C6H5N2Cl (P-1) by HSE06 → calculated lowest direct bandgap 3.54 eV, calculated band-gap energy (incl. SOC) 3.50 eV
Na₃Zn₂AuO₆ (C2/m) by r2SCAN → average partial charge on sodium by Bader partitioning 0.87 e, average partial charge on zinc by Bader partitioning 1.32 e, average partial charge on gold by Bader partitioning 1.62 e, average partial charge on oxygen by Bader partitioning -1.14 e
Cs₂NaSb (P6₃/mmc) by r²SCAN + spin-orbit coupling → spin-orbit-induced spin splitting in the valence band 0.00 meV, α (VB spin splitting) 0.00 eV Å, conduction-electron spin splitting 0.00 meV, conduction-band spin-splitting coefficient α 0.00 eV Å
Ac₂MnIrO₈ (P1̄) by r²SCAN+U → separation of the two highest valence bands in the VBM spin channel 0.14 eV